Simulation summary

Formula  Symmetry  Case  Method  Remark  Result  experimental value
lutetium indium sulfide (LuInS2)  R3m  -  r²SCAN  -  density 5.950 g/cm³; mean distance to the nearest neighbour 2.788 Å; lattice constant a 3.873 Å; lattice constant c 22.81 Å; mean distance from the S site to its 3 nearest neighbours 2.686 Å  -
Sc4S4TeSe  C2/m  -  PET-MAD-S 1.6 (machine-learned potential)  without LO-TO splitting  highest zone-center phonon 330 cm-1  -
V-Ir compound V4Ir  C2/m  -  r2SCAN+rVV10  -  density of states within about 0.2 eV of the Fermi level 0.645 states/eV per atom  -
Ca2TeH2  I4/mmm  -  GGA-PBEsol  -  volume 18.2 Å³/atom  -
Mg-Pt-Al compound MgPt2Al  I4/mmm  -  HSE  without LO-TO splitting  highest zone-center phonon 351 cm-1  -
barium nickel silicide (BaNiSi2)  R3m  -  GGA-PBEsol  without LO-TO splitting  highest zone-center phonon 334 cm-1  -
Al4Sb3As  P2_1  -  r2SCAN+D4  -  volume 25.2 Å³/atom  -
Cd2SSe  P6_3mc  -  PBE0  -  calculated band gap 2.32 eV  -
nickel platinum fluoride (NiPtF6)  R-3  -  DFT-LDA  -  magnetic moment 0.25 μB/atom  saturation moment per atom = 0.136 μB (LiSbF6 type, 4.2 K, magnetization vs 1/H)
TlPd5As  P4/mmm  -  GGA-PBEsol  -  lowest optical phonon at the zone centre (negative if imaginary) 83.76 cm⁻¹  -
SrAgO2  P4/mmm  -  HSE  -  formation energy -1.39 eV/atom  -
zirconium ruthenium nitride (ZrRu2N3)  P4/mmm  -  GGA-PBEsol  -  formation energy -0.19 eV/atom  -
Ba-Ni-Li compound BaNi3Li2  P6/mmm  using the BaNi3Zn2 cell parameters  AM05  -  density of states within about 0.2 eV of the Fermi level 0.432 states/eV per atom; largest spin moment on one atom 0.000 μB  -
Ce-Au-Al compound CeAu2Al  Fm-3m  using the CeAu2In cell parameters  PBEsol+SOC  -  magnetic moment 0.13 μB/atom  -
tungsten boride (W2B)  I4/mcm  (110) in-plane biaxial strain of +1.5%, no out-of-plane cell relaxation  r²SCAN  -  mean distance to the nearest neighbour 2.401 Å; shortest distance from B to its first shell of neighbours 2.394 Å; longest distance from B to its first shell of neighbours 2.415 Å  -
niobium aluminum carbide (Nb3AlC)  Pm-3m  -  DFT-LDA  -  Poisson's ratio (Hill average) 0.433; longitudinal speed of sound in a polycrystal 6.027 km/s; transverse speed of sound in a polycrystal 2.065 km/s; elastic Debye temperature 280.9 K  -
BeO  F-43m  -3% biaxial strain in the (001) plane  DD-r2SCANH  -  calculated band gap 10.46 eV  unstrained BeO (P63mc): band gap = 10.6 eV
InGa3P3Sb  Pm  applied [010]–[100] shear of +2.25%  GGA-PBEsol  -  lowest optical phonon at the zone centre (negative if imaginary) 42.88 cm⁻¹  -
KNaMg2Ge4O10F2  C2/m  -  SevenNet-l3i5 (machine-learned potential)  -  lowest optical phonon at the zone centre (negative if imaginary) 56.54 cm⁻¹  -
Ta2Nb2AsP3  Cm  -  HSE  -  formation energy -1.06 eV/atom  -
Ge2SeTe  R3m  +2% biaxial strain in the (0001) plane  r2SCAN+rVV10  -  volume 27.2 Å³/atom  -
V-Ni compound V2Ni  Fmmm  biaxially strained by +2% in the (010) plane  r²SCAN  -  volume 12.3 Å³/atom  -
Zn3TeS2  I212121  -  PET-OMat-S (machine-learned potential)  -  shear modulus (Hill average) 30.13 GPa; Young's modulus (Hill average) 77.98 GPa; Poisson's ratio (Hill average) 0.294; longitudinal speed of sound in a polycrystal 4.472 km/s; transverse speed of sound in a polycrystal 2.415 km/s; elastic Debye temperature 291.9 K  -
IrTeBr  P3m1  -  r2SCAN+D3(BJ)  -  electron effective mass 1.01 m_e  -